Calculated properties

Task: estimate the PBE0-D3(BJ) result for gaseous RhCl2.
Answer: energy of the broken-symmetry doublet relative to the quartet 33.1 kJ/mol

Q: What does PBE0-D3(BJ) give for gaseous TiI?
A: The energy of the broken-symmetry doublet relative to the quartet is 56.0 kJ/mol.

Q: What does ωB97M-V//PBE0-D3(BJ) give for gaseous NbBr2?
A: The energy of the broken-symmetry doublet relative to the quartet is 49.2 kJ/mol.

Q: What does ωB97M(2)//PBE0-D3(BJ) give for gaseous RuHBr2?
A: The energy of the broken-symmetry doublet relative to the quartet is 58.1 kJ/mol.